Simulation summary

| crystal | space group | functional | remark | formation energy per atom [eV atom⁻¹] | observed |
|---|---|---|---|---|---|
| S6SeSn2TeV2 | P3m1, trigonal | PET-OMat-S (machine-learned potential) | doubtful: it includes the strain energy of another functional's geometry | -0.5 | - |
| Ga2SeTe | P-6m2, hexagonal | r2SCAN+D4 | - | -0.5 | - |
| ZrSi2N4 | Pm | MACE-MPA-0+D3(BJ) (machine-learned potential) | - | -1.1 | - |
| BrHg2P | R3m, rhombohedral | PBE | doubtful: it includes the strain energy of another functional's geometry | -0.1 | - |
| CGa2O | P3m1, trigonal | MACE-MPA-0 (machine-learned potential) | - | -0.5 | - |
| FeCoMn2 | F-43m | PBE | - | 0.1 | - |
| FeMnNi | P3m1, trigonal | PBEsol | - | 0.0 | - |
| Cl6Rb2ScTl | Fm-3m, cubic | LDA | - | -2.0 | - |
| Mg3CdZn2O6 | Cm | PBEsol | - | -2.0 | - |
| ilmenite-type MgO3Sn | R-3, rhombohedral | SevenNet-0+D3(BJ) (machine-learned potential) | - | -2.2 | - |
| tetragonal SrZrO3 | I4/mcm | PBE | - | -3.3 | SrZrO3 (Pnma): formation enthalpy = -422.6 kcal/mol (298 K) |
| S3Sb2 | Pnma, orthorhombic | PBE+D3(BJ) | - | -0.4 | formation enthalpy = -151.4 kJ/mol (stibnite, 298.15 K) |
| AlLaO3 | Imma, orthorhombic | LAK | - | -3.7 | La2Al2O6 (R-3c): formation enthalpy = -3588 kJ/mol (298 K) |
| Janus SnSSe | P3m1 | r2SCAN+D3(BJ) | - | -0.5 | - |
| HfO2 | P42/nmc | PBEsol | - | -3.6 | HfO2 (phase not stated): formation enthalpy = -1113.7 kJ/mol |
| C2Si9Sn | Cm, monoclinic | r²SCAN | - | 0.4 | - |
| BiSbNb2Cl16 | C2 | MACE-MPA-0+D3(BJ) (machine-learned potential) | - | -1.3 | - |
| Co3Ge2SiTi3 | P-6, hexagonal | r²SCAN | doubtful: it includes the strain energy of another functional's geometry | -0.6 | - |
| Co3Fe | P2/m, monoclinic | PBE | doubtful: it includes the strain energy of another functional's geometry | 0.0 | - |
| LiI | P63mc | TPSS | doubtful: it includes the strain energy of another functional's geometry | -1.4 | LiI (NaCl type, Fm-3m): formation enthalpy = -271.1 kJ/mol (298 K) |
| HfO4Zr | Pmmn, orthorhombic | PBE | - | -3.5 | - |
| kyanite (Al2SiO5) | P-1 | PBE | doubtful: it includes the strain energy of another functional's geometry | -2.8 | formation enthalpy = -2589.5 kJ/mol (kyanite, 298 K) |
| AsLiMn | P4/nmm, tetragonal | PBE | not the ground state; doubtful: it includes the strain energy of another functional's geometry | -0.3 | - |
| LaN2OTa | Fmmm, orthorhombic | PBEsol | - | -2.1 | - |